Computed values

DFT (PBE) predicts that a (11-20) surface slab of MgAl (about 9 Å thick ({110} on the underlying cubic axes), with Pb for the outermost Mg) has a work function φ of 3.76 eV. DFT (PBEsol) predicts that the (10-10) facet of NiZnSn2 (P-3m1) (7.2 Å film) has a work function φ of 4.29 eV. DFT (PBE) predicts that P substituting for Se (next to 1 Mo and 2 W) in a sheet of WMoS2Se2 (1 in 12) (remark: doubtful) has a work function φ of 5.83 eV. MS2 gives a (110) surface slab of SrMgScCd (about 8 Å thick) a work function φ of 3.20 eV. DFT (PBE) predicts that the (100) facet of TiTaCo2Si2 (Pmn21) (5.5 Å film) has a work function φ of 4.53 eV. DFT (PBE) gives the (10-10) facet of CoMn (R-3m) (4.2 Å film) (remark: doubtful) a work function φ of 4.28 eV. DFT (LDA) gives a (111) surface slab of La3In (about 9 Å thick) a work function φ of 3.33 eV. r2SCAN+rVV10 gives the (10-10) facet of hcp Ir (7.1 Å film) a work function φ of 5.51 eV. Experimentally, Ir (fcc, Fm-3m) has a work function of 5.27 eV.